DFT results

crystal, space group, case, functional, remark, result
Ti3Hf3Ge2Si, P31m, "neutral hafnium on the titanium site, periodic cell with 27 atoms", LDA, -, average DOS within approximately ±0.4 eV of the Fermi level 0.672 states/eV per atom
iron germanide (Fe3Ge), Pm-3m, -, LDA, doubtful, degree of spin polarisation around E_F -54.10 %
SnTiHf2Te5S3, Pm, -, SOGGA, doubtful: it includes the strain energy of another functional's geometry, mixing energy relative to Hf2TiSnS8 and Hf2TiSnTe8 in the P2/m structure 25.82 meV per atom
CdI2 (cadmium iodide), R-3m, -, r²SCAN+D3(BJ)-ATM, -, harmonic mean of the directional hole effective masses 0.959 m_e
ZrSrAs2O8, C2/m, -, PBEsol, -, lattice parameter along the a axis 8.486 Å; lattice parameter b 5.604 Å; length of lattice vector c 7.557 Å
CoCu2Sr2O2S2(100) slab, I4/mmm, film thickness 7.6 Å, PBEsol, -, nearest-neighbor distance averaged over all atoms 2.176 Å; vertical distance between the film's topmost and bottommost nuclei 6.724 Å; minimum interatomic distance 1.886 Å
c-Zr3N4, I-43d, "Br substituting for N, 1 in 16", r²SCAN+rVV10, -, energy of substitution 5.60 eV
antiperovskite TlCa3N, -, "neutral nitrogen-site vacancy, 40-atom cell, chemical potentials of the pure elements", PBEsol, doubtful, ΔE_f 1.42 eV
Al3NP2, P3m1, -, MN12-SX, -, computed largest spacing between adjacent energy levels near the Fermi level 1.222 eV; computed occupied-unoccupied gap 1.222 eV
potassium sodium tin chloride (KNaSn2Cl6), R3, "neutral chlorine-site vacancy (site 1 of 2), 30-atom cell, chemical potentials of the pure elements", PBEsol, -, ΔE_f 3.16 eV
Cs2I3Br, Cm, -, PET-OMAD-S (machine-learned potential), -, V/N 51.8 Å3/atom
La3Cu, P4/mmm, "(110) surface, 5.1 Å film", r²SCAN+SOC, -, electron work function 2.75 eV
zirconium aluminum indium nitride (Zr12Al5InN6), P-62m, -, HSE06, doubtful: it includes the strain energy of another functional's geometry, mixing energy relative to Zr2InN and Zr2AlN in the P63/mmc structure 3.439 meV per atom
V2Rh3, Immm, "(010) surface, 7.1 Å film", r2SCAN, -, average DOS within approximately ±0.2 eV of the Fermi level 1.074 states/eV per atom
Ca-Mg-La-Ag compound CaMgLaAg, P4mm, "(110) face, film thickness 10.6 Å", HISS+SOC, doubtful: it includes the strain energy of another functional's geometry, E_surf 0.73 J/m²
vanadium tungsten silicide (VW2Si6), Immm, "(010) face, film thickness 3.9 Å", r²SCAN+rVV10, doubtful, electron work function 4.53 eV
Ta-Pt compound TaPt5, Cmmm, "(010) face, film thickness 11.8 Å", PBEsol, -, average DOS within approximately ±0.2 eV of the Fermi level 0.715 states/eV per atom
manganese cobalt germanide (MnCoGe), P63/mmc, "substitutional vanadium impurity at the manganese site, 16.7% V doping", PBEsol, doubtful, average DOS within approximately ±0.4 eV of the Fermi level 0.854 states/eV per atom; degree of spin polarisation around E_F -9.94 %; M_tot per cell 13.31 μ_B; largest local magnetic moment (spin contribution) 2.506 μ_B
Ag-Cu compound Ag3Cu4, I4/mmm, "(100) face, film thickness 5.7 Å", HSE12s, -, average DOS within approximately ±0.2 eV of the Fermi level 0.279 states/eV per atom
WIr3, -, "(100) film, about 9 Å thick ({0001} on the underlying hexagonal axes), with Ni for the outermost Ir", HSE06, -, electron work function 4.86 eV
Sr-Cu-Sn compound Sr3Cu2Sn4, C2/m, "(110) face, film thickness 8.5 Å", vdW-DF-cx, -, electron work function 3.24 eV
molybdenum rhenium sulfide (Mo3Re2S10), Cm, "two-dimensional (2D) nanosheet, 2L", rVV10, -, electron work function 4.57 eV
lanthanum vanadium aluminum sulfide (La3VAlS7), P63, -, r²SCAN+rVV10, not the ground state, largest local magnetic moment (spin contribution) 2.440 μ_B
Ga6P5Sb(010) slab, Cm, film thickness 11.7 Å, r2SCAN, -, E_surf 0.94 J/m²